Simulation summary

PBEsol gives polar o-ZrO<sub>2</sub> with 6.25% of the cations replaced by Ge ((001) film, -2% biaxial strain, Zr<sub>30</sub>Ge<sub>2</sub>O<sub>64</sub> SQS cell, homogeneous polarization switching via the tetragonal phase) (remark: the same calculation in r2SCAN+rVV10 missed its lab check; real films switch at far lower fields) an intrinsic coercive field for forward switching, from the steepest slope of the energy path of 11.4 MV/cm and an ideal coercive field from the steepest point of the switching energy profile, backward of 9.3 MV/cm.

HSE06 gives oxygen vacancy (V_O) in the vicinity of the Al<sub>2</sub>O<sub>3</sub>/GaN(0001) interface (Al<sub>2</sub>O<sub>3</sub>/GaN interface #1 (Ga-polar, (0001)), 3.1 Å on the amorphous Al<sub>2</sub>O<sub>3</sub> side, bonded to 3 Al) (remark: one site in one model; a metastable level; this method missed its lab check) an E<sub>t</sub> − E<sub>v</sub> (+1/0), GaN of 2.47 eV, a CTL (+1/0) depth below the GaN CBM of 0.74 eV, a thermodynamic charge-state transition energy (+1/0) measured from the valence band top of amorphous Al<sub>2</sub>O<sub>3</sub> of 3.22 eV and an E<sub>CBM</sub>(a-Al<sub>2</sub>O<sub>3</sub>) − ε(+1/0) of 2.22 eV.

r2SCAN predicts that a Ga atom (bonded to 4 O; 2.46 Å from the defect) at an O vacancy holding two H (charge +2; as one H on metal and a hydroxyl; the missing O was bonded to 2 In, 1 Ga and 1 Zn; nearest metals Ga at 1.9 Å, Zn at 2.1 Å, In at 2.3 Å, In at 2.5 Å and Zn at 3.3 Å) in amorphous phase of InGaZnO<sub>4</sub> (3 K/ps quench) (remark: not checked against measurements; a learned potential made the glass; without the cell's charged background, about 0.2 eV higher per unit of positive charge; with the core hole its sign may differ) has a Ga 1s binding energy shift in the initial-state approximation, relative to the Ga mean in the pristine film of 0.34 eV and a defect-induced initial-state shift in the Ga 1s binding energy of the same atom of 0.34 eV.

B2GP-PLYP-D3(BJ)//ωB97X-D3(BJ) predicts that the gas-phase dissociation ZrCl4(thf) → ZrCl4 + THF (thf: tetrahydrofuran) (remark: not checked against measurements) has an energy required to break the bond at T = 0 K of 1.03 eV.

RPBE//rev-vdW-DF2 predicts that the reaction cyclo[CCHCHCHCH]* → cyclo[CCCHCHCH]* + H* on Al/Sc-terminated Al3Sc(111) precovered with 13.8 Al per nm² (surface cell area 1.16 nm²) (remark: not checked against measurements; the surface itself rearranges; an adsorbed state may be short-lived) has a surface reaction energy ΔE, each adsorbate in its own cell of 0.35 eV.

r2SCAN gives an O atom (bonded to 3 Zn at 1.83 to 1.96 Å) in amorphous 1:3:6 indium-gallium-zinc oxide (quenched structure 1, no defects) (remark: such values missed their lab check; a learned potential made the glass) a ¹⁷O quadrupolar coupling constant C_Q of 4.37 MHz and a quadrupolar asymmetry of 0.77.

r2SCAN+rVV10 predicts that silicon dangling bond with two N neighbors and one O neighbor, near the interface between Si(001) and Si<sub>4</sub>O<sub>5</sub>N<sub>2</sub> (4.1 Å into the amorphous Si4O5N2 from interface 1, total charge 0, reaction: Si-F + H2O → Si-OH + HF) (remark: one path at one site in one model; an end point may not be fully relaxed; not checked against measurements) has a forward activation energy of 1.73 eV.

a collision-limit estimate on CCSD(T)//PBE0-D3(BJ) predicts that the gas-phase reaction ZnMe(OEt) → ZnMe + OEt (remark: not checked against measurements) has a log10 k<sub>∞</sub> (s⁻¹), upper bound, 200 °C of -24.3, a log10 k<sub>∞</sub> (s⁻¹), upper bound, 300 °C of -16.8 and a log10 k<sub>∞</sub> (s⁻¹), upper bound, 400 °C of -11.6.

transition-state theory on optB88-vdW//r2SCAN+rVV10 predicts that the reaction Ru(PhEt)(Et-chd) → Ru(PhEt)* + Et-chd* (Ru(PhEt)(Et-chd) = (1-ethyl-1,4-cyclohexadiene)(ethylbenzene)ruthenium) at a full inhibitor layer of butanethiol (bound by BuSH → C4H9S* + ½ H2; 5.6 per nm²) on bare TiN(100) surface (1.78 nm² surface unit cell, gas-phase pressure of 10 Pa) (remark: not checked against measurements; from a constrained structure, not a true saddle; its electronic state is in doubt; the final products' energy is unknown; the inhibitors move aside, over an unknown barrier; the reference layer relaxed to a lower form; with estimated vibrations) has a log10 of the net rate per site in s⁻¹ at 150 °C, ignoring competing reactions of -95.7, a log10 of the net rate per site in s⁻¹ at 250 °C, ignoring competing reactions of -77.6 and a log10 of the net rate per site in s⁻¹ at 350 °C, ignoring competing reactions of -65.4.

r2SCAN on HSE06 geometries gives Si on N's site next to a vacancy of N in beta-Si3N4 (P63/m) (charge +1, spin 1/2, on the N site with 3 Si at a mean 1.73 Å and the N site with 3 Si at a mean 1.74 Å, about C1 symmetry, nucleus: Si with 3 N at 1.73 to 1.74 Å, 3.02 Å from the atom with the most spin) a N↑ − N↓ in the atom's Voronoi cell of 0.203 electrons.

r2SCAN predicts that an excess Ag atom in non-crystalline Ta<sub>2</sub>N (initially placed in the largest voids and relaxed, averaged over sites) (remark: a learned potential made the glass) has a Bader partial charge of silver at the transition state of the lowest-activation-energy hop of -0.52 e, a V<sub>Bader</sub>(Ag) at the lowest-barrier saddle point of 18.8 Å^3, a magnetic moment of Ag at the saddle point of the lowest-barrier hop of 0.0 Bohr magnetons and a nearest-neighbour distance of Ag at the saddle point of the lowest-barrier hop of 2.38 Å.

rev-vdW-DF2 gives CN adsorbed on Rh(111) already carrying 6.0 N adatoms per square nanometre (surface cell area 1.01 nm²) (remark: this method missed its lab check on clean surfaces; the layer has a lower arrangement that the search missed) a formation energy relative to CH<sub>4</sub>(g), NH<sub>3</sub>(g) and H<sub>2</sub>(g) of 2.73 eV and a ΔE<sub>ads</sub> relative to the clean surface (positive = weaker adsorption) of 0.51 eV.

ωB97X-D3(BJ) gives gaseous Ta(allyl)Cl4 (name: (allyl)tetrachlorotantalum) a stockholder (Hirshfeld) charge on Ta of 0.58 e, a Hirshfeld charge of the allyl group of 0.03 e, an algebraically smallest Hirshfeld charge of an individual chlorine atom of -0.17 e and a maximum Cl partial atomic charge (Hirshfeld) of -0.12 e.

rev-vdW-DF2 predicts that CN* dissociation to C* and N* on the Al/Rh termination of RhAl(110) (remark: this method missed its lab check) has an activation energy from the adsorbed reactant of 2.66 eV.

HSE06 (relaxed in HSE06) predicts that interstitial O in amorphous In-Ga-Zn oxide (In:Ga:Zn = 3:2:1) (at a site where it rests at charge 0 as a peroxide ion, with O bonded to Ga at 1.94 Å, Ga at 2.00 Å, and O bonded to Zn at 1.97 Å, Zn at 2.35 Å) (remark: a learned potential made the glass; not checked against measurements, and a related check on crystals missed; the RPA puts such levels lower in energy; one site in one model) has a trap depth E<sub>c</sub> − E<sub>t</sub> (2−/0) of 0.88 eV.

r2SCAN+rVV10 gives calcium and niobium co-doped ZrO<sub>2</sub>, monoclinic P21/c polymorph, 3.12% and 6.25% of cation sites respectively (zero pressure, one Zr<sub>29</sub>Nb<sub>2</sub>CaO<sub>64</sub> SQS) an effective coordination number of Nb of 6.6, an average bond length of Nb of 2.047 Å, an effective coordination number of Zr of 6.7, an average bond length of Zr of 2.140 Å, an effective coordination number of Ca of 6.8 and an average bond length of Ca of 2.293 Å.

r2SCAN on r2SCAN+rVV10 geometries predicts that an In atom (in C2H6In; bonded to 2 C, and to Cl of the surface) of reacted InMe3 (split into C2H6ClIn (with Cl from the slab, with no bond to the surface) and CH3 (on Si)) on Cl/Si(100)-(2×1) (1 ML, one Cl per dimer atom) (surface coverage 0.85 nm⁻²) (remark: other products may be lower) has an In Bader charge (ground state) of 1.28 e, a q<sub>Bader</sub>(In) with the core hole (hole charge included) of 1.66 e and an adsorbate's uptake of Bader electrons in response to core ionisation (overstates the charge transfer) of 0.27.

r2SCAN predicts that hydrogen interstitial at the coincident-site interface joining B20 CoSi(001) to the Ti-terminated TiN(111) face (one impurity atom per 1.15 nm², near-coincidence match of 6:15 surface cells, in-plane rotation 0°, misfit accommodated by straining TiN 1.5% and -2.4%) (remark: not checked against measurements; an idealized interface, with no sites tried inside the TiN; the host has moments that may be an artifact; the interface was relaxed in a higher electronic state; the conductor would break within itself first) has an E<sub>seg</sub>,FS (interstitial site in bulk CoSi, solute on the TiN fracture surface, negative if favourable) of -2.23 eV.

rev-vdW-DF2 predicts that the reaction MoCp(CO)2(NO)* + O* → Mo(cyclo[CCHCHCHCH])(CO)2(NO)* + OH* on Mo(111) (remark: this method puts whole depositions too far uphill) has a surface reaction energy ΔE, each adsorbate in its own cell of 0.94 eV.

RPBE//rev-vdW-DF2 gives the elementary step BHOC(CF<sub>3</sub>)(CHC(CF<sub>3</sub>)(O))* → BOC(CF<sub>3</sub>)(CHC(CF<sub>3</sub>)(O))* + H* over the Cu(111) slab (remark: the top lies below the separated reactants or products) an activation energy from the adsorbed reactant of -0.28 eV.

scalar-relativistic CCSD(T) gives an isolated pair of neutral Be and Si atoms (lowest electronic state found, head-on collision, by centre-of-mass energy) (remark: not checked against measurements) a minimum internuclear distance at a collision energy of 1000 eV of 0.2403 Å and a minimum internuclear distance at a collision energy of 3000 eV of 0.1273 Å.

ωB97M-V//ωB97X-D3(BJ) gives the gas-phase addition of H<sub>2</sub>O to Ta((CH<sub>3</sub>)<sub>3</sub>CN)(N(CH<sub>3</sub>)<sub>2</sub>)3 to give Ta((CH<sub>3</sub>)<sub>3</sub>CNH)(N(CH<sub>3</sub>)<sub>2</sub>)3(OH) (with H<sub>2</sub>O as the second reactant) (remark: not checked against measurements) a 298 K activation enthalpy for the singlet channel measured from the separated-reactant asymptote of 9.0 kJ/mol.

transition-state theory on rev-vdW-DF2 with r2SCAN+rVV10's prefactor predicts that a single Rh adatom on bare wurtzite ZnO(10-10) (remark: the same calculation in r2SCAN+rVV10 missed its lab check on barriers) has a surface-diffusion hop rate per path, second-lowest-barrier direction, 25 °C of 1.8e-05 s⁻¹, a surface-diffusion hop rate per path, second-lowest-barrier direction, 100 °C of 0.049 s⁻¹, a surface-diffusion hop rate per path, second-lowest-barrier direction, 250 °C of 400 s⁻¹ and a surface-diffusion hop rate per path, second-lowest-barrier direction, 400 °C of 60000 s⁻¹.

B3LYP-D4/C-PCM gives the Si-N bond-breaking reaction in wet etching of silicon nitride by aqueous HF plus H<sub>3</sub>O⁺ (cluster model Si(NH<sub>2</sub>)<sub>2</sub>F-NHSiH<sub>3</sub>) (with 3 extra water molecules treated explicitly, 1 mol L⁻¹ preassembled etchant, via an associative pathway) (remark: this method missed its lab check; probably overstates the barrier, as another protonated group would leave first; ωB97M-V's Si-N barriers are far below those from measured etch rates) a Gibbs free energy increase at 25 °C between the two points that define the ωB97M-V barrier of 30.2 kJ/mol.

harmonic transition-state theory on rev-vdW-DF2 predicts that the O<sub>2</sub>* → 2 O* step over Ir(111) with ethylcyclopentadienyl (EtCp) preadsorbed at 1.9 ligands/nm² (surface cell area 1.61 nm²) (remark: this method missed its lab check on clean surfaces' barriers; any barrier to entering the layer is left out) has a log10 of the reactive sticking coefficient at 300 °C, neglecting site blocking by the layer of 0.0.

DD-RSH-CAM gives Cr<sub>Ti</sub> in tetragonal lead(II) titanate (remark: a further charge may be stable; this method missed its lab check) a lower limit of the stable charge states of -1 e.

HSE06 gives the v<sub>Si</sub>–F<sub>C</sub> pair in 4H-carborundum (4H polytype, charge +1, spin 1, on the hexagonal site of Si and the quasi-cubic site of C, about Cs symmetry, nucleus: Si with 4 C at 1.83 to 1.90 Å, 1.83 Å from the atom with the most spin, mean of 2 alike, the higher in isotropic coupling's size of 2 such) (remark: the isotropic part lacks core polarization) a ²⁹Si principal hyperfine coupling constant (smallest in magnitude) of 10.3 MHz, a median-magnitude eigenvalue of A(²⁹Si) of 11.4 MHz and a ²⁹Si HF tensor principal value A<sub>ii</sub> (largest in magnitude) of 12.1 MHz.

r2SCAN + T-matrix and Boltzmann transport predicts that Ru<sub>Si</sub> in zinc-blende GeSi (ordered host, 1×10²⁰ defects per cm³ in charge state 0) (remark: this method missed its lab check; the real, disordered material conducts heat much less well) has a k<sub>L</sub> (T = 300 K, boundary scattering length 20 nm) of 8.10 W/m-K, a k<sub>L</sub> (T = 300 K, boundary scattering length 100 nm) of 17.0 W/m-K and a k<sub>L</sub> (T = 300 K, boundary scattering length 1000 nm) of 31.5 W/m-K.

r2SCAN with HSE06 band edges gives Au<sub>i</sub> in rutile tin(IV) oxide (No. 136) (dopant-favourable growth limit, μ_Au − μ_Au(elemental) = 0 eV) (remark: a lower state may be missing; not checked against measurements) a formation energy in the +2 charge state with the Fermi level at the valence band maximum of 1.60 eV, a formation energy in the +1 charge state with the Fermi level at the valence band maximum of 3.21 eV and a midgap formation energy of 4.45 eV.

rev-vdW-DF2 on r2SCAN+rVV10 geometries gives the reaction Si-N + HF → Si-F + H-N of one molecule with one Si-N bond in hydrogenated amorphous silicon carbonitride (a-SiCN:H, 39 at.% H, Si<sub>36</sub>N<sub>22</sub>C<sub>28</sub>H<sub>54</sub> cell) (for one typical Si–N bond of length 1.77 Å, Si bound to 1 N and 3 C, departing N bound to 3 Si, Si–N–Si angles of 113° and 119° to this bond) (remark: barely checked against measurements; the glass is a bond-switching model; probably about 0.2 eV too low, to judge by coupled cluster on molecules; the highest of 2 saddles) a TS energy (relative to the isolated molecule and bare glass) of 0.79 eV and an activation barrier ΔE‡ referenced to the molecule's most stable precursor state at the bond of 1.34 eV.

scalar-relativistic ωB97M-V predicts that a pair of neutral Li and Ga atoms in vacuum (lowest state found, referenced to the free atoms) (remark: not checked against measurements) has an interatomic potential at 0.07 Å of 11314.6 eV, an interatomic potential at 0.1 Å of 6625.8 eV, an interatomic potential at 0.125 Å of 4621.6 eV, an interatomic potential at 0.15 Å of 3366.6 eV, an interatomic potential at 0.2 Å of 1924.6 eV and an interatomic potential at 0.25 Å of 1181.3 eV.

HSE06 on r2SCAN+rVV10 geometries gives an unsupported 6-cation-layer HfO<sub>2</sub> (110) slab cleaved from the tetragonal P42/nmc phase (orientation referred to a 3.6 Å × 3.6 Å × 5.2 Å cell, in-plane strain ε<sub>xx</sub> = ε<sub>yy</sub> = +3%, uncovered faces, symmetry kept fixed) (remark: this method missed its lab check; keeps its phase only while its symmetry is held; the k-mesh can miss a band edge) an ionisation potential from the bulk valence band maximum averaged over the two faces of 8.67 eV.